Calculated properties

Cs16SeCl11Br4 (C2/m) by DFT-PBEsol -> highest spin moment of any atom 0.842 Bohr magnetons